Compound  System  Functional  Remark  Result
reaction Rh(acac)(cod)* → Rh(cod)* + acac* on Rh(211) precovered with 11.2 B per nm²  1.78 nm² cell, acac: acetylacetonate, cod: 1,5-cyclooctadiene  harmonic transition-state theory on rev-vdW-DF2  this method missed its lab check on clean surfaces' barriers; may be too fast, as any rise to the separated fragments isn't counted  log10 of the reaction probability per collision from the gas (300 °C) 0.0
reaction O2* → 2 O* on Ru(10-15) precovered with 2.2 tmm per nm²  1.35 nm² cell, tmm: trimethylenemethane  harmonic transition-state theory on r²SCAN+rVV10//rev-vdW-DF2  the same calculation in rev-vdW-DF2 missed its lab check on clean surfaces' barriers; counts from the reactant's rearranged layer; the search may have missed a lower arrangement of the layer; any barrier to entering the layer is left out; no saddle was found on the path  log10 of the reaction probability per collision from the gas (300 °C, if the layer doesn't block it) 0.0